First-principles data

[DFT (r2SCAN)] regular O atom near the interface of Al2O3 on cation-terminated In0.5Ga0.5As(001), 1.0 Å into the amorphous Al2O3 from interface 1, the upper cation-terminated (001) face of In0.5Ga0.5As against Al2O3, total charge +1, reaction: H in a bond of the channel → H on the interface's O (remark: one path at one site in one model; only H's modes are counted, with one too many at the saddle; not checked against measurements): zero-point correction to the forward barrier (with hydrogen) = -0.053 eV, zero-point correction to the forward barrier (with deuterium) = -0.037 eV, zero-point correction to the reverse barrier (with hydrogen) = -0.178 eV, zero-point correction to the reverse barrier (with deuterium) = -0.126 eV, zero-point correction to the reaction energy (with hydrogen) = 0.126 eV, zero-point correction to the reaction energy (with deuterium) = 0.089 eV
[DFT (r2SCAN)] amorphous InGaZnO4 with a low mass density of 5.24 g cm⁻³, Ga atom (neighbours O at 1.84, 1.86 and 1.89 Å; H at 1.53 Å; nearest metal Zn at 2.85 Å; 1.53 Å from the defect) at an O vacancy with one H 3.9 Å away (charge -1; as H on metal; the missing O was bonded to 2 In and 1 Ga; the metals nearest to the vacant site are In at 1.6 Å, In at 2.0 Å, In at 2.9 Å, In at 3.5 Å and Ga at 3.5 Å) (remark: such values missed their lab check; a learned potential made the glass; metals trap two of the electrons, and in HSE06 such forms are almost never as stable as charge +1): quadrupole coupling C_Q of ⁷¹Ga = -27.0 MHz, field-gradient asymmetry η = 0.09
[DFT-PBEsol] OH-modified Si(111) with one Si–OH bond at every surface Si atom, band of the torsion of OH bonded to Si (2 modes per cell) at the reacting site after the step O-H* + HfCl4 → O-HfCl3* + HCl, 1.2 nm² per periodic cell (remark: not checked against measurements; an idealized termination; the product may have lower forms; rough, from few k-points): infrared intensity (per cell, summed over both in-plane directions) = 190 km/mol
[LAK on r2SCAN geometries] amorphous In-Ga-Zn oxide (In:Ga:Zn = 2:1:3), In atom (neighbours O at 2.06, 2.07, 2.12, 2.28 and 2.51 Å; nearest metal Ga at 2.90 Å; 4.53 Å from the defect) at an O vacancy with one H 2.9 Å away (charge 0; as H on metal; the missing O was bonded to 3 In; the metals nearest to the vacant site are In at 2.1 Å, In at 2.5 Å, In at 2.6 Å, Ga at 2.7 Å and Ga at 3.1 Å) (remark: not checked against measurements; a learned potential made the glass; the structure isn't a minimum in HSE06; it may ionize in a larger cell; the isotropic part lacks core polarization; this form is never the stable one in HSE06): isotropic ¹¹⁵In hyperfine coupling = 69.2 MHz, principal ¹¹⁵In hyperfine value (smallest in size) = 68.4 MHz, principal ¹¹⁵In hyperfine value (middle in size) = 68.6 MHz, principal ¹¹⁵In hyperfine value (largest in size) = 70.5 MHz
[RPBE//r2SCAN+rVV10] H-terminated Si0.5Ge0.5(100)-(2×1) with one H per dimer atom, etch step (*GeH)(*Si)2SiH + F2(g) → (*Si)2SiHF + *GeHF (F2 breaking the Si-Ge dimer bond), central Si, starting bonds to H/Si/Si/Ge = 1.49/2.35/2.36/2.46 Å, dissociation of the 2.46 Å bond, 1.22 nm² per cell (remark: not checked against measurements; one random arrangement of the alloy): reaction energy (from the separated reactants to the product) = -6.22 eV
[r2SCAN molecular dynamics] initially bare Mo(100), then modified (added N: 7.6 per nm²), recoil ejection of Mo from the surface, kick along the outward normal to the Mo atom, which has 9 Mo-Mo and 4 Mo-N bonds to the surface and lies 0.35 Å below the highest atom, 0.79 nm² cell at 0 K, one trajectory after a recoil of 7.991 eV: kinetic energy of the Mo along the normal (at 155.66 fs) = 0.78 eV, kinetic energy of the Mo along the normal (at 197.76 fs) = 0.61 eV
[DFT (r2SCAN)] (Li, P) co-doped layered hexagonal GaN with 8.33% Li and 8.33% P on the cation sites, layers held flat, cell and ions relaxed to zero stress, single Ga40Li4P4N48 SQS cell (remark: not checked against measurements): energy relative to the wurtzite phase = 368.0 meV per formula unit
[ωB97M-V/SMD//B3LYP-D4] Si-Si back-bond oxidation of corner SiF-Si on an H-saturated Si10 cluster mimicking a (111) silicon face, by ClO⁻ anions in water, 1 M etchant plus 3 more explicit water molecules, one-step oxidation channel, not the lowest channel identified (remark: this method missed its lab check; rough, as a constrained structure stands in for a saddle; only the oxidant's O transfer was searched, and its Cl transfer may be much faster): Gibbs energy barrier at 25 °C (largest rise from the reactants or any minimum reached first) = 44.5 kJ/mol
[HSE06 on r2SCAN geometries] amorphous In-Ga oxide (In:Ga = 1:2), In atom (bonded to 4 O and 1 H; to 5 O without the defect; 1.87 Å from the defect) at interstitial H (charge -1; as H on metal; nearest metals Ga at 1.6 Å, In at 1.9 Å, Ga at 2.9 Å, Ga at 3.3 Å and In at 3.6 Å) (remark: such values missed their lab check, which had only other elements; a learned potential made the glass; usually not the lowest form at this charge): quadrupole coupling C_Q of ¹¹⁵In = 226 MHz
[r2SCAN+rVV10] clean (0001) surface of the β polymorph of Si3N4, band of the C-C stretch of CH3 bonded to C (mixed with the N-C stretch of CH3 bonded to N; the 2nd highest in wavenumber of 3 such; 2 modes per cell) at the reacting site after the step Hf(NEtMe)4 → Hf(NEtMe)3* + NEtMe*, 1.5 nm² per periodic cell (remark: such values missed their lab check in r2SCAN+rVV10; the product may have lower forms): harmonic wavenumber of the band's lowest mode = 998 cm-1, harmonic wavenumber of the band's highest mode = 1005 cm-1, harmonic wavenumber (as seen by a field normal to the surface) = 1005 cm-1, harmonic wavenumber (as seen by a field parallel to the surface) = 999 cm-1
[PBEsol on HSE06 geometries] baddeleyite (ZrO2), chlorine-vacancy pair (ClO–VO), charge +2, spin 1/2, on the O site with 3 Zr at a mean 2.09 Å and the O site with 3 Zr at a mean 2.09 Å, about C1 symmetry, nucleus: Zr with 5 O at 2.02 to 2.14 Å and 1 Cl at 2.43 Å, 3.61 Å from the atom with the most spin (remark: hardly checked against measurements for such a metal; much of the isotropic part may be the PAW potential's error; the isotropic part is numerically unsure by about 3 MHz; the orbital term is left out, and may be large; the isotropic part lacks core polarization): isotropic ⁹¹Zr hyperfine coupling a = -7.14 MHz
[DFT-PBEsol] tetragonal TaAl3 [I4/mmm, tetragonal], tI8 D0₂₂, shear loading on (001) toward [010], all other stresses relaxed (remark: not checked against measurements; in r2SCAN an instability sets in before the peak): engineering shear strain at the peak stress = 28 %